Computed values

B3LYP-D4/C-PCM with 12 explicit outer waters gives [Fe(NH3)3(H2O)3]2+ (solvent: water) (oct., mult. = 5) a mean coordination bond length ⟨Fe–NH3⟩ of 2.190 Å, a mean bond length ⟨Fe–O_w⟩ of 2.235 Å, a no. of H-bonds donated to outer H₂O of 8 and a total number of HBs accepted from the outer solvating waters of 2.